Computed values

Q: What does rMS-RPBEl give for Ni8N (space group Fm-3m) (+1% uniaxial strain along [001])?
A: The average DOS within approximately ±0.2 eV of the Fermi level is 1.135 states/eV per atom, the spin polarisation near the Fermi level is -45.27 % and the highest spin magnetic moment among all atomic sites is 0.773 μ_B.

Task: estimate the DFT-HSE06 result for ZrPtSi3 (space group P2/m) (on the lattice of ZrNiSi3).
Answer: average DOS within approximately ±0.2 eV of the Fermi level 0.176 states/eV per atom

Task: estimate the DFT-HSE06 result for Sn2Si4GeC (space group Pm) (at 6 GPa).
Answer: average DOS within approximately ±0.2 eV of the Fermi level 0.039 states/eV per atom

Q: What does DFT-HSE06 give for NpAsTe (space group P4/nmm)?
A: The average DOS within approximately ±0.2 eV of the Fermi level is 0.606 states/eV per atom, the spin polarisation near the Fermi level is 76.36 % and the highest spin magnetic moment among all atomic sites is 3.321 μ_B.

Task: estimate the DFT-r2SCAN result for VFeCoAu (space group Pmmm) (remark: doubtful).
Answer: average DOS within approximately ±0.2 eV of the Fermi level 0.586 states/eV per atom, average Fermi velocity 3.721 10⁵ m/s, spin polarisation near the Fermi level -14.19 %, G$_{H}$ 76.82 GPa, VRH Young's modulus 192.4 GPa and highest spin magnetic moment among all atomic sites 2.868 μ_B

Task: estimate the SOGGA11 result for monoclinic Ni$_{6}$SnSr$_{2}$ (space group C2/m, No. 12).
Answer: average DOS within approximately ±0.2 eV of the Fermi level 1.229 states/eV per atom

Task: estimate the DFT-r2SCAN result for CrWN2 (space group Pmm2) (-1.6% biaxial strain in the (001) plane).
Answer: average DOS within approximately ±0.2 eV of the Fermi level 0.607 states/eV per atom, average Fermi velocity 3.329 10⁵ m/s, strain energy per atom 13.30 meV per atom and average of the two in-plane principal stresses (tension taken as positive) -14.72 GPa

Task: estimate the vdW-DF-cx result for tetragonal Al$_{4}$Co$_{2}$Mn (space group I4mm, No. 107) (remark: not the ground state; doubtful).
Answer: average DOS within approximately ±0.2 eV of the Fermi level 0.655 states/eV per atom